| crystal | symmetry | case | method | result |
|---|---|---|---|---|
| In3NP2(110) slab | Cmc21, #36 | film thickness 7.7 Å | r2SCAN | surface energy 0.6 J/m² |
| Al2PAs | C2/m, #12 | Ge-for-P substitution, 1 in every 12 substituted | HSE06 | density of states within about 0.4 eV of the Fermi level 0.172 states/eV per atom |
| Ca3YAl8 | P3m1 | neutral Ca vacancy (next to 12 Al, 3 Ca and 1 Y), 36-atom cell | HSE06 | density of states within about 0.4 eV of the Fermi level 0.427 states/eV per atom |
| Mg4AuZn3(10-10) slab | R-3m, #166 | film thickness 5.3 Å | PBEsol | surface energy 0.8 J/m² |
| ZrIrFe | Imma | - | MACE-MPA-0 (machine-learned potential) | volume 16 Å³ per atom |
| CaIrGa3 | I4mm | (100) surface, 6.3 Å film | r2SCAN | mean distance to the nearest neighbour 2.587 Å; distance between the film's outermost nuclei 4.554 Å; shortest distance between two atoms 2.414 Å |
| MgTiIrAl(110) slab | F-43m, #216 | film thickness 4.4 Å | PBEsol | surface energy 1.7 J/m² |
| Ti2Ni3Si4 | P-3m1 | - | PET-OMat-S (machine-learned potential) | elastic constant C44 40.23 GPa; Poisson's ratio (Hill average) 0.348; longitudinal speed of sound in a polycrystal 6.428 km/s; transverse speed of sound in a polycrystal 3.105 km/s; elastic Debye temperature 428.1 K |